Calculated properties

Calculations on CaSnPbTe3 [Imm2] with HSEsol yield a calculated band gap of 1.25 eV.

Calculations on HgPtCl₆ [C2/m] ([001] axis strained uniaxially by -3%) with HSE06+D3 yield a longest distance from Hg to its first shell of neighbours of 2.874 Å and a mean transverse strain of 0.924 %.

With PBEsol, we obtain for MgPb3Sn2Te6 [P3m1] an elastic constant C13 of 35.68 GPa, an elastic constant C33 of 68.46 GPa, an elastic constant C44 of 38.95 GPa, a Poisson's ratio (Hill average) of 0.265, a longitudinal speed of sound in a polycrystal of 3.338 km/s and a transverse speed of sound in a polycrystal of 1.889 km/s.

With rVV10, we obtain for VPtS₂Se₂ [P3m1] an energy of formation of -0.56 eV per atom.

Calculations on Al₄GaP₃Se₃ [Pmm2] with PBEsol yield a mean electron mass of 0.40 electron masses.

With EAM (force field), we obtain for Pd5PtAg2 [Immm] a transverse speed of sound in a polycrystal of 1.938 km/s and an elastic Debye temperature of 263.4 K.

Calculations on NbWTiC₃ [P3m1] (cell parameters taken from NbWSiC₃) with HISS+SOC yield a density of states within about 0.2 eV of the Fermi level of 0.255 states/eV per atom.

Calculations on Sr2IrRhN2 [Pmmm] with r²SCAN yield a lattice constant a of 3.737 Å, a lattice constant b of 3.779 Å, a lattice constant c of 7.862 Å, a density of 7.453 g/cm³ and a mean distance to the nearest neighbour of 2.153 Å.

Calculations on In3Ga2P4Sb [Cm] with PBEsol (remark: without LO-TO splitting) yield a top optical phonon of 353 cm⁻¹.

With r²SCAN, we obtain for PtP₂ [C2/c] (remark: without LO-TO splitting) a top optical phonon of 486 cm⁻¹.

With mBEEF, we obtain for HfAgGe [P-6m2] (remark: doubtful) a mean Fermi velocity of 3.270 10⁵ m/s.

With r²SCAN, we obtain for RbK₃Na₂As₂ [P3m1] an energy of formation of -0.50 eV per atom.